First-principles data

r²SCAN+rVV10 predicts that rhombohedral Sc₂₉S₃₅ (space group R-3, No. 148) has a rigidity modulus of 41 GPa and an E of 102 GPa.
DFT (r2SCAN) gives trigonal SrRu₂O₆ (space group P-31m, No. 162) an OER overpotential of 0.65 V, a ΔG(OH* → O*) of 1.16 eV, a free energy of adsorption ΔG_ads of OH of 0.85 eV and a distance of the descriptor ΔG(*O) − ΔG(*OH) from 1.6 eV of 0.44 eV.
r²SCAN+rVV10 gives trigonal VS₂ (vanadium disulfide) (space group P31m, No. 157) (remark: the magnetic order is undecided) a maximum atomic magnetic moment μ_max of 0.99 μ_B, a saturation magnetic polarisation J_s of 0.22 T and an energy by which FM order is favored over the best competing order of 3 meV per magnetic atom.
DFT (r2SCAN) gives Hf4N (space group P-3m1) a formation energy from the elements of -0.78 eV atom⁻¹.
r²SCAN+rVV10 gives trigonal MnW₁₈S₃₅ (space group P3m1, No. 156) a bulk elastic modulus of 63 GPa.
hybrid DFT (HSE06) gives tetragonal PbThO₃ (space group P4/nmm, No. 129) a calculated energy gap of 3.19 eV.
hybrid DFT (HSE06) predicts that monoclinic Ag₂Au₄Ga₃Al₃O₁₂ (space group C2/m, No. 12) (spin polarisation off) has a V/N of 11.6 A^3/atom.
r²SCAN+rVV10 predicts that the (1 0 0) surface of orthorhombic Zn₃SbTe₂ (space group Imm2, No. 44) has a surface energy of 0.45 J/m².
DFT (r2SCAN) gives the (1 1 1) surface of cubic Mo₂Ni₂₁B₆ (space group Fm-3m, No. 225) a work function φ of 5.05 eV.
DFT (r2SCAN) gives Ba3Si2O7 (space group R-3c) a formation energy from the elements of -3.17 eV atom⁻¹.
DFT (r2SCAN) predicts that beta-barium orthotitanate has a stabilisation energy of the self-trapped hole relative to the delocalised hole of 0.71 eV and a position of the hole polaron level relative to the valence band edge of 2.03 eV.
DFT (r2SCAN) predicts that Fe2AsSe3 (space group P21/c) has a V/N of 16.3 A^3/atom.
DFT (r2SCAN) gives the (001) surface of LaB2C2 (space group P4/mbm) (remark: on (001), C next to La, H to C and La) an energy barrier for dissociating gaseous CH₄ on the surface (r²SCAN) of 1.07 eV, an E_a(CH₄* dissociation, r2SCAN) of 1.19 eV and a r2SCAN transition-state energy for CH₄ dissociation of 1.07 eV.
r²SCAN+rVV10 gives LiMgPtGa (space group P-3m1) a V/N of 16.4 A^3/atom.
DFT (r2SCAN) predicts that hexagonal Zr₅PdSn₃ (space group P6₃/mcm, No. 193) has a formation energy from the elements of -0.66 eV atom⁻¹.
DFT-PBEsol predicts that cubic Bi₃O₄F (space group I23, No. 197) has a mass density of 8.89 g/cc and an energy relative to the most stable decomposition products of 15 meV/atom.
hybrid DFT (HSE06) gives hexagonal InAl₃P₄ (space group P6₃mc, No. 186) a calculated energy gap of 2.32 eV.
r²SCAN+rVV10 predicts that Ge3N4 (space group P31c) has a magnetic moment per atom of 0.00 μ_B/atom.
DFT (r2SCAN) predicts that tetragonal Sr₂ScO₃F (space group P4/nmm, No. 129) has a mass density of 4.53 g/cc, an energy relative to the most stable decomposition products of 18 meV/atom and a cohesive energy of the solid of 6.00 eV atom⁻¹.
r²SCAN+U predicts that FeAl2O4 (space group I41/amd) has a bulk elastic modulus of 206 GPa. As measured, FeAl2O4 (Fd-3m) has a bulk modulus of 211 GPa.
DD-RSH-CAM with spin-orbit coupling predicts that Cu2HgSiS4 (space group Pmn21) has a calculated energy gap of 2.14 eV.
DFT (r2SCAN) gives the (0 0 1) surface of tetragonal BaSrPd₄Si₄ (space group P4/mmm, No. 123) a surface energy of 0.84 J/m².
DFT (r2SCAN) gives tetragonal TaWCoSn (space group I4/mmm, No. 139) a V/N of 17.2 A^3/atom.
r²SCAN with spin-orbit coupling gives monoclinic SiTeSe (space group Cc, No. 9) a CBM spin splitting (r2SCAN) of 11 meV and a valence-band-edge valley splitting calculated with r²SCAN of 0.000 meV.
DFT (r2SCAN) predicts that orthorhombic ErRu₂H₅ (space group Cmmm, No. 65) has a V/N of 8.9 A^3/atom.
DFT (r2SCAN) gives CuPdVO6 (space group P42nm) a magnetic moment per atom of 0.00 μ_B/atom.
DFT (r2SCAN) predicts that the (100) surface of Mg4Ga2N (space group I41/amd) has a work function φ of 3.71 eV.
DFT (r2SCAN) predicts that the (01-13) surface of trigonal AlSi₂C₂N (space group P3m1, No. 156) (remark: may be polar) has a surface energy of 3.12 J/m².
DFT (r2SCAN) predicts that monoclinic OsIrSiP₇ (space group P2₁, No. 4) has a magnetic moment per atom of 0.00 μ_B/atom.
DFT (r2SCAN) predicts that AlGeSbO6 (space group P42nm) has a formation energy from the elements of -2.16 eV atom⁻¹.
DFT (r2SCAN) predicts that triclinic NaGdCd₁₀O₈S₄ (space group P1, No. 1) has a mass density of 5.68 g/cc, an energy relative to the most stable decomposition products of 147 meV/atom and a cohesive energy of the solid of 3.34 eV atom⁻¹.
DFT (r2SCAN) predicts that the (0001) surface of hexagonal Y₅Ge₃ (space group P6₃/mcm, No. 193) has a work function φ of 2.34 eV.